When H_i in a-In-Si-Zn-O (In:Si:Zn = 3:1:2) (145-atom model no. 5) is calculated with HSE06 (relaxed in HSE06) + transition-state theory with r²SCAN prefactors (remark: a learned potential made the glass; the activation energy is too high, to judge by measurements on In-Ga-Zn oxides; the highest saddle's energy is only estimated), the log10 of the defect's diffusivity in cm²/s (charge +1, at 100 °C) is -17.1, the log10 of the defect's diffusivity in cm²/s (charge +1, at 200 °C) is -13.8, the log10 of the defect's diffusivity in cm²/s (charge +1, at 300 °C) is -11.6 and the log10 of the defect's diffusivity in cm²/s (charge +1, at 400 °C) is -10.1. We ran PBEsol on HSE06 geometries on the Al_Si–Cl_C pair in 4H-silicon carbide (4H polytype, charge +1, spin 1/2, on the hexagonal site of C and the hexagonal site of Si, about Cs symmetry, nucleus: Al with 3 C at 1.91 Å and 1 Cl at 2.30 Å, part of the defect, 3.88 Å from the atom with the most spin) and found that its quadrupole coupling eQVzz/h of ²⁷Al is 28.1 MHz and its net spin on the atom (in its Voronoi cell) is 0.000 electrons. When Ni on La's site in hexagonal La2O3 (P-3m1) (charge -1, spin 1, about C3v symmetry, nucleus: La with 7 O at 2.33 to 2.80 Å, 3.32 Å from the atom with the most spin, mean of 3 alike) is calculated with r²SCAN on HSE06 geometries (remark: hardly checked against measurements for such a metal; the isotropic part lacks core polarization), the isotropic ¹³⁹La hyperfine coupling a is -1.66 MHz and the axial ¹³⁹La hyperfine coupling b (A∥ = a + 2b) is 0.21 MHz. We ran LAK on r²SCAN geometries on rutile-phase GeO₂ (space group P42/mnm) with 2.08% of the Ge atoms replaced by W (7.5×10²⁰ cm⁻³) (periodic neutral dopants, r2SCAN lattice of the undoped material, dopant site symmetry mmm, SOC not included) (remark: not checked against measurements; another form is close in energy, and other methods may prefer it) and found that its mean energy of the minority-spin W d level in the conduction band (above the valence band edge) is 4.85 eV, its bottom of the minority-spin W d level in the conduction band (above the valence band edge) is 4.44 eV, its top of the minority-spin W d level in the conduction band (above the valence band edge) is 5.42 eV, its filling of the minority-spin W d level in the conduction band is 0.0 % and its share on W of the minority-spin W d level in the conduction band is 60 %.